| compound | space group | system | method | remark | activation energy for net-transport (not tracer) diffusion of Ni along the b axis at 300 °C [eV] | log₁₀(Db / cm² s⁻¹) for net Ni transport at 100 °C (non-tracer) | log₁₀(Db / cm² s⁻¹) for net Ni transport at 300 °C (non-tracer) | log₁₀(Db / cm² s⁻¹) for net Ni transport at 400 °C (non-tracer) |
|---|---|---|---|---|---|---|---|---|
| Al3Ni | Pnma, no. 62 | ideal stoichiometry | PBEsol + transition-state theory with r2SCAN vibrations | the same calculation in r2SCAN missed its lab check on diffusion in compounds; leaves out a mechanism that could be faster; a lower path may exist | 1.94 | -27.6 | -18.5 | -15.9 |